DFT results

At the r²SCAN level, Co8Ir (I4/mmm) shows a wavelength (dip in reflectance) of 410 nm.
At the r²SCAN level, filled skutterudite YbCo4P12 shows a wavelength (dip in reflectance) of 750 nm and a reflectance (dip in reflectance) of 33 %.